rev-vdW-DF2 gives the band of the symmetric C-H stretch of CH3 bonded to N (mixed with the C-H stretch of CH3 bonded to N; 2 modes per cell) at the reacting site after the step N-H* + Mo(NtBu)2(NMe2)2 → N-Mo(NtBu)2(NMe2)* + HNMe2 on β-Si3N4(0001) with 6.0 NH2 and 6.0 NH per nm² (1.5 nm² cell) (remark: not checked against measurements; the product may have lower forms) an IR band intensity per simulation cell (electric field along the surface normal) of 55 km/mol.